Pb2Ti3O8 (#12), (110) slab, slab thickness = 16.0 Å; optPBE-vdW; ionization potential 5.55 eV
Sc2SbAsO8 (#2); DFT-HSE06; median optical transition energy 10.35 eV
Y3Ag2Al (P-3m1), (10-10) surface, 17.5 Å film; rev-vdW-DF2; calculated energy gap 0.00 eV
InGa2N2As (P3m1), neutral Ga vacancy (next to 4 N), 48-atom cell; r2SCAN+D4; calculated electronic gap between occupied and empty levels 0.000 eV
ordered CuInSe1.25S0.75 (#44); r2SCAN+D3(BJ) (remark: doubtful: it includes the strain energy of another functional's geometry); formation energy -0.59 eV per atom
InGa2Te4 (#121), (101) slab, slab thickness = 16.3 Å; DFT-r2SCAN; surface energy 0.24 J/m2
Sr3Pt4Zn4 (#121), neutral vacancy on the Sr sublattice, supercell size: 33 atoms; DFT-PBEsol; electronic density of states near the Fermi level (within about 0.4 eV) 0.359 states/eV per atom
SnTeS4 (#12), 2D form, 1L; HSE12; calculated direct gap E_g,dir 1.878 eV
Mg2Pd4Pt2B (#139); optB86b-vdW; electronic density of states near the Fermi level (within about 0.4 eV) 0.513 states/eV per atom
Ba8Pd3Cu (#166), neutral native Pd interstitial, supercell size: 24 atoms; DFT-r2SCAN; largest host-atom relaxation distance 0.141 Å
Cu2ZnIn2Se5 (#8); DFT-r2SCAN; mean nearest-neighbour (NN) distance of selenium for a coordination number of 4 2.510 Å
La4GaSn3 (#25); DFT-PBEsol; electronic density of states near the Fermi level (within about 0.4 eV) 0.863 states/eV per atom
As2Se3 (P-3m1), sheet, 2 layers; r2SCAN+D3(BJ); cleavage energy 0.34 J/m2
Mo6PtAl (#115); r2SCAN+SOC; electronic density of states near the Fermi level (within about 0.4 eV) 0.720 states/eV per atom
MnRhCl6 (C2), sheet, 1 layer; r2SCAN+rVV10; largest on-site spin moment 3.846 μ_B
Ti4Fe (#87), (100) slab, slab thickness = 10.6 Å; PET-OMat-S (machine-learned potential); surface energy 2.02 J/m2
Fr2NbBr6 (#225), (111) slab, slab thickness = 12.4 Å; optB86b-vdW; electronic density of states near the Fermi level (within about 0.2 eV) 1.365 states/eV per atom
FeCoPd2 (#139); PBEsol+DMFT; largest local d moment surviving at long times in the paramagnet 2.792 μ_B; largest instantaneous d-shell magnetic moment 2.936 μ_B
Ga4BNP4 (#8), neutral P-on-Ga antisite defect (site 3 of 4), supercell size: 30 atoms; DFT-r2SCAN; mean radial displacement of the defect's first coordination shell (positive outward) -0.018 Å; largest host-atom relaxation distance 0.267 Å
TiCoAl (#194), (10-10) slab, slab thickness = 3.6 Å; DFT-HSE06; calculated energy gap 0.00 eV
Li2UBr6 (#12); DFT-PBEsol; V/N 28.8 Å^3/atom
AgMnO2 (#12), (100) slab, slab thickness = 10.7 Å; TM (remark: not the ground state); magnetic moment 1.00 μ_B/atom
ordered Sc2Ni3Sn1.5Ge0.5 (#6); DFT-PBEsol; electronic density of states near the Fermi level (within about 0.4 eV) 0.655 states/eV per atom; mixing energy relative to Sc2Ni3Sn2 and Sc2Ni3Ge2 in the R3m structure 6.865 meV/atom
Sc3Ag2RhGe3 (Amm2); r2SCAN+SOC; V/N 17.7 Å^3/atom
SrIrCoO6 (#149), (11-20) slab, slab thickness = 10.1 Å; DFT-r2SCAN; largest on-site spin moment 1.911 μ_B
orthorhombic MgSiN2 (Pna21), Be substituting for Si, 1 in 8; DFT-HSE06; calculated max. energy gap near E_F 3.897 eV; calculated electronic gap between occupied and empty levels 0.880 eV; total spin moment per cell 2 μ_B; largest on-site spin moment 0.440 μ_B [experiment: undoped MgSiN2 (Pna21): band gap = 5.6 eV (X-ray emission and absorption)]
Ti3SnO8 (#3), As on the O site (site 2 of 4), sublattice concentration 1/16; DFT-r2SCAN; lattice parameter along the a axis 4.588 Å; lattice constant b 5.829 Å; unit cell dimension c 5.144 Å; average distance from the impurity site to the 3 nearest atoms 2.248 Å; relative variation of the volume per atom 7.329 %
BaAgBiS3 (#11), (001) slab, slab thickness = 8.8 Å; DFT-PBEsol; ionization potential 5.31 eV
ordered Hf0.75Zr0.25Re2 (#156); vdW-DF-C09 (remark: doubtful: it includes the strain energy of another functional's geometry); formation energy -0.36 eV per atom
Al4PAsSb2 (R3m), neutral Sb vacancy (site 1 of 2), 32-atom cell; DFT-PBEsol (remark: doubtful: the moment doesn't fit the electron count, so bands are partly filled on this k-mesh); total spin moment per cell 0.557 μ_B; largest on-site spin moment 0.033 μ_B
Hf4Ir3Cu (#139), Ni on the Ir site (8-fold site), sublattice concentration 1/12; DFT-r2SCAN; substitution energy E_sub 1.40 eV
MgTi2Pt2CuZn2 (#115), neutral vacancy on the Pt sublattice (8-fold site), supercell size: 32 atoms; DFT-PBEsol; electronic density of states near the Fermi level (within about 0.4 eV) 0.590 states/eV per atom